crystal & symmetry & system & method & remark & DOS within ~0.4 eV of E$_F$ [states/eV per atom] \\
\hline
C14 ZrMn$_2$ & - & spin polarisation off & DFT (LDA) & - & 1.382 \\
HfZr$_2$NbO$_8$ & P$\bar{4}$m2 & at a pressure of 12 GPa & DFT-r2SCAN & doubtful & 0.249 \\